DFT results

Compound & Space group & System & Functional & Remark & Energy of substitution [eV] \\
\hline
GaPSe$_{4}$ & P$\bar{4}$2c & substitutional Sb impurity at the Se site (SbSe), 1-in-32 replacement & HSE06+D3(BJ) & doubtful: it includes the strain energy of another functional's geometry & 1.73 \\
Hf$_{2}$Pt$_{3}$Se$_{5}$Te$_{5}$ & Cm & substitutional Cl impurity at the Se site (ClSe) (site 1 of 5), 1-in-10 replacement & PET-MAD-S 1.6 (machine-learned potential) & doubtful: it includes the strain energy of another functional's geometry & 0.21 \\
Co$_{2}$Cu$_{3}$Hf$_{3}$ & P31m & substitutional Rh impurity at the Co site (RhCo), 1-in-6 replacement & BEEF-vdW & doubtful: it includes the strain energy of another functional's geometry & -0.58 \\
NaLaS2O8 & P-1 & Eu substituting for La, 1 in 4 & HSE06 hybrid DFT & - & 2.14 \\